| Formula | Case | Functional | Remark | ΔEB(Al 2p3/2) relative to the substrate line [eV] |
|---|---|---|---|---|
| bare α-Al2O3(0001) | surface Al atom (bonded to 3 O, and to F of the adsorbate; 0.5 Å above the adsorbate-free surface's top heavy atom; one of 2 alike) beside reacted WF6 (split into F4W (on Al and O) and 2 × F (on Al)), coverage 0.73 per nm² | PBEsol ΔSCF on r²SCAN+rVV10 geometries | its lab check passed, but had no case like this; other products may be lower | -0.11 |